Within r2SCAN, an O atom (bonded to 1 In, 1 Ga and 2 Zn; to 1 In, 1 Ga and 1 Zn without the defect; 3.18 Å from the defect) at an O vacancy (charge 0; the missing O was bonded to 2 Ga and 1 Zn; nearest metals Zn at 1.4 Å, Ga at 1.6 Å, Ga at 2.6 Å, Ga at 3.2 Å and Zn at 3.5 Å) in a-InGaZnO$_{4}$ model prepared by cooling at 3 K/ps (remark: such values missed their lab check; a learned potential made the glass; the sign means little, as η is near 1) is found to have a NQCC C_Q for ¹⁷O of -2.70 MHz and an asymmetry parameter of the nuclear quadrupole interaction of 0.96.